DFT results

1. Ta_Co at the Si-terminated CoSi2(111)/N-terminated WC-type TaN(0001) coincidence interface, substituting for Co 1.0 Å from the interface plane, one solute atom per 0.86 nm², matched at 7:12 surface cells, rotated by 10.9°, TaN strained by -2.2% and -2.2%: r²SCAN (remark: not checked against measurements; an idealized interface, with no sites tried inside the TaN; may depend strongly on the coverage; a lower structure may exist; the clean interface may be only metastable) segregation energy from its most stable form, off the lattice sites beside an empty Co site, in bulk CoSi2 (negative if bound) -3.04 eV